a-SiO2 slab with 4.1 surface OH per nm², tricarbonyl(1,3-cyclohexadiene)ruthenium adsorbed on a full inhibitor layer of (dimethylamino)trimethylsilane (bound by SiMe3(NMe2) + H* → SiC3H9* + C2H7N; 2.8 per nm²), less one molecule per cell,, 1.45 nm² supercell | transition-state theory on rev-vdW-DF2//r²SCAN+rVV10 (remark: not checked against measurements; one patch of a glass that a learned potential made; the slab has a lower form; with estimated vibrations) | log10 of the rate constant of molecular desorption in s⁻¹ (150 °C): 12.5
α-aluminium oxide, gold-for-aluminum substitution (Au_Al), defect charge of +2 | DFT-PBEsol | distance from Au to O (the 3 nearest O): 1.98 Å | stretching force constant between Au and O (the 3 nearest O): 17.0 eV/Å² | distance from Au to O (the 4th to 6th nearest O): 2.00 Å | stretching force constant between Au and O (the 4th to 6th nearest O): 14.8 eV/Å²
SiF3-OAs(OH)2 + HF2⁻ reaction in water (Si–O cleavage, cluster model of arsenic-doped oxide), 3 extra explicit H2O, [etchant] = 1 M, associative alternative to the lowest pathway found | ωB97M-V/C-PCM//B3LYP-D4 (remark: this method missed its lab check) | Gibbs energy barrier at 25 °C (largest rise from the reactants or any minimum reached first): 32.5 kJ/mol
holes self-trapped as a peroxide in the +2 charge state in amorphous indium gallium oxide (In:Ga atomic ratio 2:1), on atoms no more than a few Å from an O site at the VB top that originally had one Ga–O bond of 1.81 Å and In–O bonds of 2.08 and 2.14 Å | DFT-r2SCAN (remark: a learned potential made the glass; not checked against measurements, and a related check on crystals missed; one site in one model) | transition level below conduction band (+2/0): 0.97 eV | transition level above valence band (+2/0): 0.41 eV
Mo(110), with half a layer of O in threefold hollows (2×1), N atom (bonded to H and 2 C) of intact adsorbed imidazole, coverage 0.89 per nm² | RPBE ΔSCF on r²SCAN+rVV10 geometries (remark: not checked against measurements; at best metastable, as a reacted form is lower) | core-level N 1s binding-energy shift (relative to N bonded to H and 2 C in gaseous imidazole, after adding the adsorbate-free surface's work function): -0.54 eV
the gas-phase reaction ZrCl3(O2CH) → ZrCl3 + O2CH | PBE0-D3(BJ) (remark: not checked against measurements) | bond dissociation enthalpy at 298 K: 484.5 kJ/mol | reaction entropy at 298 K and 1 bar: 171 J/(mol K)
RuCl2(CO)2* → RuCl2(CO)* + CO* on Ru(0001) precovered with 5.9 N atoms/nm², surface cell area 1.02 nm² | optB88-vdW//rev-vdW-DF2 (remark: the same calculation in rev-vdW-DF2 missed its lab check on clean surfaces' barriers; the barrier may be too high, as the path starts above the reactants' lowest state; the saddle has no imaginary mode on a rigid slab) | activation barrier from the adsorbed reactant: 1.21 eV | energy of the transition state less that on the clean surface, both relative to the gas: 2.21 eV
holes self-trapped as a peroxide in the +2 charge state in amorphous indium zinc oxide (In:Zn atomic ratio 1:2), on atoms within a few Å of an O site at the top of the valence band, originally bonded to Zn at 1.92 Å, Zn at 1.94 Å, In at 2.09 Å, Zn at 2.10 Å | DD-PBE0 (remark: a learned potential made the glass; not checked against measurements, and a related check on crystals missed; one site in one model) | transition level below conduction band (+2/0): 1.74 eV | transition level above valence band (+2/0): 0.96 eV
freestanding (100)-oriented monoclinic ZrO2 (P21/c) thin film with a thickness of 4 cation layers, no adsorbates | r²SCAN+rVV10 (remark: this method missed its lab check) | change from the bulk in the spacing between cation layers 1 and 2 (counted from the surface, mean of both faces): -2.3 % | change from the bulk in the spacing between cation layers 2 and 3 (counted from the surface, mean of both faces): 0.5 %
a 6-atom Ni cluster on bare NiAl(110), lowest form found, unreacted with the surface | r²SCAN+rVV10 (remark: this method missed its lab check; a larger cell may hold a lower, longer shape) | energy to split into adsorbed clusters of 4 and 2 atoms: 1.00 eV
SiO2/4H-SiC stack with (0001) and (000-1) interfaces, O atom (bonded to 2 Si at 1.60 to 1.61 Å with an angle of 144°; 5.6 Å into the amorphous SiO2 from the interface at the Si face (0001) of 4H-SiC) in a stack | PBEsol ΔSCF on HSE06 geometries (remark: atoms' shifts narrowly missed their lab check; one small model of the interface) | core-level O 1s binding-energy shift (relative to the mean line inside the amorphous SiO2): 0.03 eV | initial-state part of the O 1s shift (relative to the mean line inside the amorphous SiO2): -0.07 eV | final-state (screening) part of the O 1s shift (relative to the mean line inside the amorphous SiO2): 0.10 eV
the reactant complex of the gas-phase ligand exchange RhF6 + Al(CH3)2Cl → RhClF5 + Al(CH3)2F, quartet | r²SCAN-D4//ωB97X-D3(BJ) (remark: not checked against measurements) | enthalpy at 298 K relative to the separated reactants: -286.9 kJ/mol
disordered RuO2 layer on Ru(0001), with 3.8 OH per nm² (a model of ruthenium's native oxide), reaction [C4H9S]* + Ru(tmm)(CO)3 → [C4H9S]Ru(tmm)(CO)2* + CO (Ru(tmm)(CO)3 = tricarbonyl(trimethylenemethane)ruthenium) at a full inhibitor layer of butanethiol (bound by BuSH + OH* → C4H9S* + H2O; 3.8 per nm²), less one molecule per cell,, 1.57 nm² cell, gas at 10 Pa | transition-state theory on rev-vdW-DF2//r²SCAN+rVV10 (remark: not checked against measurements; an unconfirmed saddle; its electronic state is in doubt; one patch of a glass that a learned potential made; the reference layer relaxed to a lower form; with estimated vibrations) | log10 of the net rate per site in s⁻¹, ignoring competing reactions (150 °C): -20.4 | log10 of the net rate per site in s⁻¹, ignoring competing reactions (250 °C): -16.8 | log10 of the net rate per site in s⁻¹, ignoring competing reactions (350 °C): -14.2
gas-phase reaction Ga(NMe2)(OiPr)2 → Ga(NMe2)(OiPr) + OiPr | ωB97M(2)//PBE0-D3(BJ) (remark: not checked against measurements) | bond dissociation enthalpy at 298 K: 383.4 kJ/mol
gas-phase ion-pair formation e⁻ + AsCl2(NEtMe) → AsCl(NEtMe)⁺ + Cl⁻ + e⁻ | PBE0-D3(BJ)//ωB97X-D3(BJ) (remark: not checked against measurements) | thermochemical threshold energy at 0 K: 6.53 eV
clean Cu(111) surface, C atom (bonded to H, C and N; 3.0 Å above the adsorbate-free surface's top heavy atom) of intact adsorbed imidazole, adsorbed at a surface density of 1.14 × 10¹⁴ per cm² | r²SCAN+rVV10 | bond length C-H: 1.08 Å | bond length C-C: 1.36 Å | bond length C-N: 1.38 Å
NaSi6 (Cmcm), crystal structure from r²SCAN, cell edges a, b, c in order of increasing length | r²SCAN + Boltzmann transport with a constant relaxation time (remark: this method missed its lab check on Hall coefficients for a constant mean free path; so anisotropic that a polycrystal's value can lie far from the mean) | ordinary weak-field Hall coefficient at 295 K (negative if electron-like) (field along a): -14.1 ×10⁻¹⁰ m³/C | ordinary weak-field Hall coefficient at 295 K (negative if electron-like) (field along b): -3.17 ×10⁻¹⁰ m³/C | ordinary weak-field Hall coefficient at 295 K (negative if electron-like) (field along c): -1.49 ×10⁻¹⁰ m³/C | ordinary weak-field Hall coefficient at 295 K (negative if electron-like) (averaged over directions): -6.26 ×10⁻¹⁰ m³/C
CH2CHCHCH2 adsorbed on the Ir (111) facet | rev-vdW-DF2 | zero-point energy change on adsorption: 0.07 eV | net Bader charge on the adsorbate: -0.14 e | work function change on adsorption (one adsorbate per 1.03 nm²): -0.82 eV | highest harmonic wavenumber of the adsorbate: 3056 cm-1
beta-Si3N4 (P63/m), vacancy of N, charge +2, spin 1/2, on the N site with 3 Si at a mean 1.73 Å, about Cs symmetry, nucleus: N with 3 Si at 1.68 to 1.76 Å, 1.68 Å from the atom with the most spin, mean of 2 alike | DFT-HSE06 (remark: this charge is never the stable one) | principal ¹⁴N hyperfine value (smallest in size): 10.6 MHz | principal ¹⁴N hyperfine value (middle in size): 10.8 MHz | principal ¹⁴N hyperfine value (largest in size): 17.2 MHz | core-polarization part of the isotropic ¹⁴N hyperfine coupling: -1.92 MHz
gas-phase reaction AlH2Cl → AlH + HCl | CCSD(T)//PBE0-D3(BJ) (remark: not checked against measurements) | activation enthalpy at 298 K (one step): 301.3 kJ/mol
otherwise H-saturated Ge(110) surface, band of the antisymmetric deformation of SiH3 bonded to Ge (2 modes per cell) at the reacting site before the step SiH3* → SiH* + H2(g) (at two bonded surface atoms (Ge-SiH3 and Ge-H)), cell area 1.4 nm² | rev-vdW-DF2 (remark: not checked against measurements) | infrared intensity (per cell, field normal to the surface): 3.7 km/mol
gas-phase ligand-exchange reaction GeH4 + Al(CH3)3 → GeH3CH3 + AlH(CH3)2 | r²SCAN-D4//ωB97X-D3(BJ) (remark: not checked against measurements) | activation enthalpy at 298 K (from separated reactants, singlet path): 99.0 kJ/mol
hydroxylated (111) surface of MgO with a bridging OH coverage of 13.1 nm⁻², surface Mg atom (bonded to 5 O, and to N of the adsorbate; 1.1 Å below the adsorbate-free surface's top heavy atom; one of 3 alike) beside the adsorbed product of the step OH* + aniline → NHPh* + H2O, adsorbed at a surface density of 1.09 × 10¹⁴ per cm² | HSE06 ΔSCF on r²SCAN+rVV10 geometries (remark: the product may have lower forms) | core-level Mg 2p3/2 binding-energy shift (relative to the substrate's own line): 0.12 eV
initially bare W(110), after adsorbing 3.5 O per nm², 0.85 nm² cell | r²SCAN+rVV10 | mean Bader charge (added O bonded to 3 W): -1.18 e | mean O-W bond length (added O bonded to 3 W): 2.061 Å